Simulation summary

[PBEsol] (110)-oriented NaAlSe2 surface [I-42d, #122], t_film = 7.0 Å: surface energy = 0.5 J/m2
[optB88-vdW] Sr2MgPd3Ge4 [P-4m2], neutral Mg-on-Pd antisite (5-fold site), 30-atom cell, from the pure elements (remark: doubtful: it includes the strain energy of another functional's geometry): formation energy = 1.2 eV
[PET-OMAD-S (machine-learned potential)] (010)-oriented YNbN2 surface [Pnma, #62], t_film = 6.5 Å: surface energy = 2.0 J/m2
[r2SCAN] Ti2Pt3Zn2 [R-3m, #166]: density of states within about 0.2 eV of the Fermi level = 0.508 states/eV per atom